ZnGeSe (P3m1) by r²SCAN+rVV10 → crystallographic density D$_x$ 6.215 g/cc, mean NN distance 2.648 Å, a 3.694 Å, c-axis length 4.904 Å, avg. NN distance at the Zn site (6 neighbors) 2.657 Å
Mg$_3$Hg$_2$S$_4$Se (I$\bar{4}$m2, no. 119) by hybrid DFT (HSE06) → crystallographic density D$_x$ 4.604 g/cc, mean NN distance 2.500 Å, a 4.129 Å, c-axis length 28.82 Å, avg. NN distance at the Mg site (4 neighbors) 2.462 Å
Ca$_2$AgBiS$_4$ (P2/m, no. 10) by DFT (r2SCAN) → crystallographic density D$_x$ 4.750 g/cc, mean NN distance 2.823 Å, a 6.907 Å, cell parameter along the b axis 4.043 Å, c-axis length 6.975 Å, β (conventional cell) 109.5 °
Mn$_3$Pt (Pm$\bar{3}$n, no. 223) by DFT (r2SCAN) → crystallographic density D$_x$ 9.844 g/cc, mean NN distance 2.549 Å, a 4.952 Å, avg. NN distance at the Mn site (14 neighbors) 2.877 Å
Ti$_6$AlGa$_2$N$_3$ (C2/m, no. 12) by DFT (r2SCAN) → crystallographic density D$_x$ 5.274 g/cc, mean NN distance 2.257 Å, a 5.166 Å, cell parameter along the b axis 8.948 Å, c-axis length 6.967 Å, β (conventional cell) 104.3 °
L21 MnCo$_2$Si, (001) in-plane biaxial strain of -1.6% by DFT (PBEsol) → crystallographic density D$_x$ 7.869 g/cc, mean NN distance 2.397 Å, minimum distance from Si to its nearest neighbors 2.397 Å, d$_{max}$ from Si to its first coordination shell 2.397 Å, relative change in the (001) interplanar spacing 1.904 %
PbCd$_2$ZnSe$_4$ (P1, no. 1) by hybrid DFT (HSE06) → crystallographic density D$_x$ 6.202 g/cc, mean NN distance 2.578 Å, a 7.483 Å, cell parameter along the b axis 8.144 Å, c-axis length 8.292 Å
Mo$_5$Fe$_3$ (Cmmm, no. 65) by DFT (PBEsol) → crystallographic density D$_x$ 9.795 g/cc, mean NN distance 2.590 Å, a 6.022 Å, cell parameter along the b axis 8.545 Å, c-axis length 4.264 Å, avg. NN distance at the Fe site (8 neighbors) 2.608 Å
PbMgSeTe (P4mm, no. 99) by DFT (r2SCAN) → crystallographic density D$_x$ 6.293 g/cc, mean NN distance 2.875 Å, a 4.321 Å, c-axis length 12.38 Å, avg. NN distance at the Mg site (6 neighbors) 3.082 Å
Ru$_8$Si (I4/mmm, no. 139) by DFT (r2SCAN) → crystallographic density D$_x$ 11.45 g/cc, mean NN distance 2.613 Å, a 8.016 Å, c-axis length 3.775 Å, avg. NN distance at the Ru site (12 neighbors) 2.667 Å
monoclinic Cd₄SSeTe₂ (#12) by DFT (r2SCAN) → crystallographic density D$_x$ 6.791 g/cc, mean NN distance 2.850 Å, a 13.79 Å, cell parameter along the b axis 4.115 Å, c-axis length 7.140 Å, β (conventional cell) 99.97 °
Co$_6$Pt$_2$SiGe$_3$ (P3m1, no. 156) by DFT (PBEsol) → crystallographic density D$_x$ 11.28 g/cc, mean NN distance 2.362 Å, a 3.952 Å, c-axis length 10.77 Å, Pt-site bond distance averaged over the first neighbor shell 2.784 Å
CrSn3 (I4/mmm) by DFT (r2SCAN) → crystallographic density D$_x$ 7.082 g/cc, mean NN distance 3.210 Å, a 4.567 Å, c-axis length 18.35 Å, avg. NN distance at the Sn site (12 neighbors) 3.234 Å
HfZr$_3$Pb$_2$As$_2$ (P$\bar{6}$m2, no. 187) by DFT (r2SCAN) → crystallographic density D$_x$ 9.269 g/cc, mean NN distance 2.756 Å, a 3.841 Å, c-axis length 28.51 Å
PdAu$_4$ (Immm, no. 71) by DFT (r2SCAN) → crystallographic density D$_x$ 17.50 g/cc, mean NN distance 2.839 Å, a 2.932 Å, cell parameter along the b axis 4.016 Å, c-axis length 14.41 Å, avg. NN distance at the Au site (12 neighbors) 2.889 Å
SrReF$_6$ (R$\bar{3}$, no. 148) by DFT (PBEsol) → crystallographic density D$_x$ 3.988 g/cc, mean NN distance 2.009 Å, a 6.073 Å, c-axis length 15.17 Å, avg. NN distance at the Sr site (6 neighbors) 2.395 Å